DFT results

crystal & symmetry & case & theory & result \\
\hline
A-La2O3 & - & Ge_La-Ge_La associate, charge 0, atom: O with 2 Ge at 1.82 to 2.07 Å and 2 La at 2.63 Å, 1.8 Å from the defect & DFT (r2SCAN) & ground-state q_Bader(O) -1.35 e; Δq_Bader(O) relative to the pristine bulk 0.02 e \\
monoclinic HfO2 & P21/c & Nb_Hf-Ba_Hf associate, net charge -1 e & DFT (r2SCAN) & Bader charge on a single O atom at 1.3 Å from the defect centre -1.22 e; Bader charge on a single O atom at 1.5 Å from the defect centre -1.17 e; Bader charge on a single O atom at 2.4 Å from the defect centre -1.25 e; Bader charge on a single O atom at 2.7 Å from the defect centre -1.35 e; Bader charge on a single O atom at 2.8 Å from the defect centre -1.27 e; Bader charge on a single O atom at 3.0 Å from the defect centre -1.33 e \\